DFT results

crystal; space group; system; method; remark; result
hydroxylated m-ZrO2(-111) with 4.5 bridging OH/nm²; -; methoxo(methyl)bis(methylcyclopentadienyl)hafnium adsorbed, surface cell area 1.33 nm²; rev-vdW-DF2//r2SCAN+rVV10; "not checked against measurements; includes a rearrangement of the surface"; energy of molecular adsorption, with negative values meaning bound -1.22 eV
amorphous form of InGaZnO4; -; "Zn atom (bonded to 4 O; to 5 O without the defect; 2.86 Å from the defect) at interstitial H (charge -1; as H on metal; nearest metals Ga at 1.6 Å, Zn at 1.8 Å, Zn at 2.9 Å, Ga at 3.1 Å and Zn at 3.5 Å)"; r2SCAN; "such values missed their lab check; a learned potential made the glass; usually not the lowest form at this charge; includes a lasting rearrangement of the glass"; "nuclear quadrupole coupling constant C_Q of ⁶⁷Zn -15.9 MHz; EFG asymmetry parameter η 0.86"
trigonal tellurium; P3_121, trigonal; arsenic at an interstitial site; DD-RSH-CAM; -; "shortest As–Te separation, defect charge +1 2.57 Å; shortest As–Te separation, defect charge 0 2.56 Å; shortest As–Te separation, defect charge -1 2.56 Å"
SiCl(ads) on NiSi(111), mixed Ni–Si termination; -; supercell area of 1.16 nm²; rev-vdW-DF2; -; "Φ at 8.6 adsorbates per nm² 5.80 eV; mean Bader charge per adsorbate at 8.6 per nm² 0.06 e; Φ at 9.5 adsorbates per nm² 5.51 eV; mean Bader charge per adsorbate at 9.5 per nm² 0.06 e"
amorphous InGaZnO_x (In/Ga/Zn molar ratio 2/2/1); -; "O atom (bonded to 2 In and 1 Ga; 3.46 Å from the defect) at interstitial H (charge -1; as H on metal; nearest metals Ga at 1.6 Å, In at 1.9 Å, Ga at 2.7 Å, Zn at 3.1 Å and Ga at 3.2 Å)"; HSE06 on r2SCAN geometries; "such values missed their lab check; a learned potential made the glass; usually not the lowest form at this charge"; C_Q (e²qQ/h) of ¹⁷O 5.04 MHz
pristine C54 TiSi2(001); -; "surface Si atom (bonded to 2 Si and 4 Ti, and to C of the adsorbate; level with the adsorbate-free surface's top heavy atom) beside intact adsorbed pyridine, at a coverage of 0.64/nm²"; PBEsol ΔSCF on r2SCAN+rVV10 geometries; "its lab check passed, but had no case like this; the thin slab distorts; the surface is metastable, as it has a lower form"; "Si 2p3/2 binding energy (referenced to the Fermi level, calibrated to one measured line) 99.43 eV; XPS chemical shift of Si 2p3/2 from the substrate component 0.28 eV"
added chlorine atom in amorphous TaN; -; in one cell, at the highest saddle of the easiest endless path, with nearby atoms Ta 2.36, Ta 2.38, N 2.44, Ta 2.44, N 2.50, N 2.57, N 2.64, N 2.68, Ta 2.69 Å away, without zero-point energy; r2SCAN; "not checked against measurements; the glass itself settled at a saddle, which makes this unsure; for H in metallic glasses such barriers are mostly above the measured ones; a learned potential made the glass"; permeation activation energy (per atom, referenced to gas-phase Cl2) 3.76 eV
yttrium-doped Hf0.5Zr0.5O2 in the polar Pca2_1 phase, Y on 12.5% of cation sites with compensating V_O on 3.12% of O sites; -; (001) thin film under 0% epitaxial strain, equal biaxial, one Hf14Zr14Y4O62 SQS supercell, single-domain, Cartesian 1 along the longest lattice vector of the polar cell, 3 along +P with fluorite as the zero of polarization; PBEsol; not checked against measurements; "elastic constant C44 70 GPa; elastic constant C55 58 GPa; elastic constant C66 95 GPa"